{"formula": "Rb2AlH5", "sg": "P4/mmm", "xc": "PBEsol", "mean atomic volume [Å^3/atom]": 16.8}
{"formula": "SnSi7", "sg": "Cm, No. 8", "case": "(001) biaxial strain, ε = -0.8%", "xc": "r2SCAN", "mean atomic volume [Å^3/atom]": 21.5}
{"formula": "Au2BrI", "sg": "P42cm, No. 101", "xc": "HSE06+D3(BJ)", "remark": "doubtful: it relaxed to a cell whose proportions differ from the given one's by over 8%", "mean atomic volume [Å^3/atom]": 29.0}
{"formula": "MoTeS4", "sg": "P2/m, No. 10", "case": "(100) biaxial strain, ε = +3%", "xc": "rVV10", "remark": "doubtful: it relaxed to a cell whose proportions differ from the given one's by over 8%", "mean atomic volume [Å^3/atom]": 23.5}
{"formula": "ZrCuZn2", "sg": "F-43m, No. 216", "xc": "vdW-DF3-opt1", "mean atomic volume [Å^3/atom]": 14.9}
{"formula": "Co3Zn", "sg": "P-6m2, No. 187", "xc": "HSE12", "mean atomic volume [Å^3/atom]": 12.4}
{"formula": "SiGe7", "sg": "I-42m", "xc": "r²SCAN+rVV10+SOC", "mean atomic volume [Å^3/atom]": 22.2}
{"formula": "YCuSe2", "sg": "R-3m, No. 166", "xc": "PBEsol", "mean atomic volume [Å^3/atom]": 28.2}